DFT results

## chalcopyrite AgAlSe2 in I-42d
HSE06 results
calculated VBM–CBM gap: 2.31 eV
observed: band gap = 2.55 eV (chalcopyrite)

## rutile germanium dioxide in P4_2/mnm, #136, under uniaxial strain of +2.4% in the [110] direction, other dimensions fixed
r2SCAN results
E_strained − E_unstrained: 7.661 meV/atom
axial stress under uniaxial loading (tensile positive): 11.21 GPa

## Sc2AlHg in Fm-3m
PET-OMat-S (machine-learned potential) results
lowest Γ-point phonon frequency excluding acoustic modes (imaginary reported as negative): 108.1 cm-1

## Zr4Si2CN in P-3m1, -2.25% biaxial strain in the (0001) plane
LDA results
mean atomic volume: 14.8 Å³/atom